First-principles data

Within PBE, an ultrathin sheet of WSSe (-1% biaxial strain in its plane) (remark: without LO-TO splitting) is found to have a highest-frequency Γ mode without LO–TO splitting of 407 cm^-1.
Al8As7P in Pmm2 was studied in MS2, where its calculated minimum direct energy gap equals 1.775 eV.
In$_2$GaAl$_3$P$_6$ in Cm, no. 8 (-1% uniaxial strain along [010]) was studied in PBEsol, where its length of lattice vector a equals 20.63 Å, its b equals 3.920 Å, its c-axis lattice parameter equals 6.886 Å, its D$_{calc}$ equals 3.587 g/cm3, its mean distance to the closest neighbouring atom equals 2.384 Å and its smallest first-neighbour distance of gallium equals 2.334 Å.
Within PBE, Mo$_2$Fe$_{21}$C$_6$ in Fm-3m, no. 225 is found to have a cell volume per atom of 9.9 Å³/atom.
Within PBEsol, wurtzite ZnSe in P63mc (+1% biaxial strain in the (0001) plane) (remark: doubtful) is found to have a static relative permittivity of 10.2. In the lab, unstrained ZnSe (phase not stated) shows a static permittivity of 9.12 (298 K, eps11, clamped and unclamped equal, at 10 kHz).
LaYAl2O6 in R32 (+1% uniaxial strain along [0001], other dimensions held) was studied in HSE06@PBE, where its calculated bandgap equals 6.67 eV.
Within BLYP, Ba$_2$TiMnO$_6$ in P4/mmm, no. 123 (on the lattice of Ba2ZrMnO6) is found to have a magnetization M of 0.31 Bohr magnetons per atom.
Within TPSS, In$_5$N$_2$P$_3$ in Cm, no. 8 is found to have an electronic DOS in a window of about ±0.2 eV centered on the Fermi energy of 0.089 states/eV per atom.
Within HSE06@PBE, beta-NaFeO2-type MgSiN$_2$ (-1% biaxial strain in the (100) plane) is found to have a calculated bandgap of 5.61 eV. Experimentally, unstrained MgSiN2 (Pna21) has a band gap of 5.6 eV (X-ray emission and absorption).
Within r²SCAN, ordered In$_{0.5}$GaAl$_{0.5}$O$_3$ in R3, no. 146 (-4.5% biaxial strain in the (0001) plane) is found to have a calculated bandgap of 3.67 eV.
Within r²SCAN, Si2CN in R-3m is found to have an electronic DOS in a window of about ±0.2 eV centered on the Fermi energy of 0.146 states/eV per atom.
ordered Sn$_{0.5}$Ge$_{0.5}$O$_2$ in F-43m, no. 216 was studied in PBE+U (remark: doubtful), where its m$_h$* (harmonic average over directions) equals 2.646 m₀.
Within PET-OMAD-S+D3(BJ) (machine-learned potential), ordered In$_{0.5}$Al$_{0.5}$P in P-4m2, no. 115 (+1% uniaxial strain along [110]) is found to have a cell volume per atom of 22.2 Å³/atom.
Within LDA, half-Heusler VFeSb is found to have an enthalpy of formation of -0.29 eV/atom.
Ba$_2$TiSnO$_6$ in P4/mmm, no. 123 (at 4 GPa) was studied in HSE03, where its calculated bandgap equals 4.00 eV.
Within r2SCAN+D4, an ultrathin sheet of InS is found to have a calculated minimum direct energy gap of 2.216 eV.